At the r2SCAN+rVV10 with HSE06 band edges level, P_Se in barium triselenide in P4̄2₁m (site 2c at 0 0.5 0.17, in the growth that favours it most) shows a formation energy with Fermi level in mid gap of 1.35 eV.